{"formula": "rubidium lead cobalt fluoride RbPb₂Co₂F₁₁", "sg": "Imm2", "xc": "r2SCAN+U", "Vzz(Rb) [×10²¹ V/m²]": -3.96, "(Vxx − Vyy)/Vzz at the Rb site": 0.07, "size of the Rb NMR quadrupolar coupling CQ [MHz]": 12.8, "highest-frequency Rb NQR line [MHz]": 6.40, "Vzz(Pb) [×10²¹ V/m²]": -5.17, "(Vxx − Vyy)/Vzz at the Pb site": 0.72}
{"formula": "RaGdB12", "sg": "P4/mmm", "xc": "DFT-r2SCAN", "worst-axis ρ0λ [×10⁻¹⁶ Ω m²]": 63.0}
{"formula": "intermetallic Ca₃MgAu₂", "sg": "Immm", "xc": "DFT-r2SCAN", "light transmittance τv of a 10 nm layer [%]": 37, "hyperbolic bandwidth [eV]": 0.00, "average interband ε₂ between 800 and 2500 nm": 39}
{"formula": "GeHfO₆Sr₂", "sg": "P4/mmm", "xc": "r2SCAN with spin–orbit coupling", "r2SCAN gap with SOC [eV]": 2.89}
{"formula": "intermetallic La₈SnBi₅", "sg": "I-4", "xc": "r2SCAN+rVV10", "net magnetization [μB per atom]": 0.33}
{"formula": "intermetallic Ba₆PtAu₂Zn", "sg": "R3", "xc": "DFT-r2SCAN", "elastic constant C11 [GPa]": 27.8, "elastic constant C12 [GPa]": 12.8, "elastic constant C13 [GPa]": 15.5, "elastic constant C33 [GPa]": 30.3, "elastic constant C44 [GPa]": 10.8, "elastic constant C14 [GPa]": -1.5}
{"formula": "lithium chromium osmium oxide Li₄CrOsO₆", "sg": "C2", "xc": "r2SCAN+U", "electron effective mass for density of states calculations [m_0]": 11, "electron effective density of states (Nc) at 300 K [cm⁻³]": 9.3e+20, "gap to the next-higher conduction band in the same spin channel [eV]": 0.08, "effective mass of a hole (m*h) [m_0]": 9.4, "hole density-of-states effective mass [m_0]": 13, "Nv at 300 K [cm⁻³]": 1.2e+21}
{"formula": "half-Heusler CoNbSb", "xc": "DFT-r2SCAN", "Nb-projected spin moment magnitude from a calculation with spin-orbit coupling [μ_B]": 0.29, "Co-projected spin moment magnitude from a calculation with spin-orbit coupling [μ_B]": 0.61, "total spin moment M_spin with spin–orbit coupling (SOC) [μB per formula unit]": 0.98}